{"formula": "O2S2Tl2U", "sg": "#12", "xc": "r²SCAN+rVV10", "effective mass of electrons in the layer plane [m₀]": 5.0, "n-type DOS effective mass [m₀]": 15, "conduction band effective density of states Nc at 300 K [cm^-3]": 1.5e+21, "energy distance from the lowest conduction band to the next [eV]": 0.00, "valence-band hole effective mass [m₀]": 0.62, "effective mass of holes within the layers [m₀]": 0.43}
{"formula": "Eu2O4V", "sg": "#12", "xc": "hybrid DFT (HSE06)", "calculated band gap [eV]": 0.00}